Calculated properties

L12 TaCo3 in Pm-3m, #221, (311) face, film thickness 5.4 Å by hybrid DFT (HSE06) (remark: doubtful) -> work function 4.28 eV
monoclinic WMo2S5Te in Cm, #8, freestanding sheet, 3-layer-thick film by MGGAC (remark: doubtful) -> work function 3.99 eV
orthorhombic Co4Ni3 in Immm, #71, (110) face, film thickness 8.0 Å by DFT (r2SCAN) -> work function 4.99 eV
orthorhombic ordered Hf0.5Ti0.5Ge2 in Amm2, #38, (010) face, film thickness 5.6 Å by AM05 (remark: doubtful: the cells may differ in a second way, such as a distortion that only some of them made, so their differences needn't come from the stated change) -> work function 4.18 eV
tetragonal FeCoNi3 in I4mm, #107, (100) face, film thickness 4.9 Å by hybrid DFT (HSE06) -> work function 4.16 eV
trigonal Au5CuSn6 in P-31m, #162, (10-10) face, film thickness 6.4 Å by DFT (LDA) -> work function 4.57 eV
CrCo2Ge in Fm-3m, (110) surface, 4.0 Å film by BEEF-vdW -> work function 4.68 eV
rhombohedral Pt2Ag3 in R-3m, #166, (10-11) face, film thickness 4.8 Å by r2SCAN+SOC -> work function 4.91 eV
monoclinic Ag3Sn4 in C2/m, #12, (001) face, film thickness 16.6 Å by hybrid DFT (HSE06) -> work function 4.18 eV
Ru2Co2NiAl5, (11-20)-oriented film, approximately 8 Å thick, indexed in the unit cell of the ordered structure by DFT (LDA) -> work function 5.04 eV
monoclinic Y2CoSi2 in C2/m, #12, (010) face, film thickness 8.2 Å by DFT (PBEsol) -> work function 3.73 eV
Pd5Ge in C2/m, (110) surface, 4.4 Å film by HISS -> work function 5.09 eV